Calculated properties

HgTe (F-43m), electrons; HSE06+SOC; highest power factor over relaxation time (300 K): 0.68 ×10¹⁰ W/(m K² s); highest power factor over relaxation time (600 K): 2.1 ×10¹⁰ W/(m K² s); highest power factor over relaxation time (900 K): 4.2 ×10¹⁰ W/(m K² s)
defect chalcopyrite HgGa2Te4 (I-4, no. 82); r²SCAN+rVV10; nearest neighbours (Ga–Te): 2.63 Å; nearest neighbours (Hg–Te): 2.83 Å